PBEsol+DMFT gives Ru2Si3 in I4/mmm a largest lasting magnetic moment of any d shell in the paramagnetic regime of 0.248 Bohr magnetons, a max. d-shell μ_inst of 1.438 Bohr magnetons and a quasiparticle mass enhancement of 1.327.
optB86b-vdW predicts that Fr2PdH6 in Fm-3m (remark: without LO-TO splitting) has a highest optical phonon frequency at Γ of 1883 1/cm.
HSE06+BSE gives YInNb2O8 in P2 an exciton binding energy (lowest direct state) of 0.470 eV and an index of refraction at 589 nm (excitons included) of 2.270.
r2SCAN-L predicts that CaRu2GeAs in I4mm (+1% biaxial strain in the (100) plane) has a cell volume per atom of 18.5 Å³/atom.
PET-OMAD-S (machine-learned potential) gives AlGa3AsSb3 in Pmm2 a bulk modulus of 52 GPa.
PET-OMAD-S (machine-learned potential) gives GaB3N3As in R3m a cell volume per atom of 9.1 Å³/atom.
DFT (PBEsol) predicts that TiMoAlN in P-6m2 has a lowest q = 0 optical phonon frequency ν_opt (minus sign if imaginary) of 80.50 1/cm, an ab-plane electron-phonon resistivity at room temperature of 34.56 μΩ-cm, a phonon resistivity ρ_ph parallel to c at room temperature of 186.5 μΩ-cm, a λ_e-ph of 0.648 and an electronic MFP λ_e (T = 300 K) of 3.440 nm.
DFT-LDA gives Cs2O8IBr in I-4m2 ((001) plane strained biaxially by +1.5%) a cell volume per atom of 20.0 Å³/atom.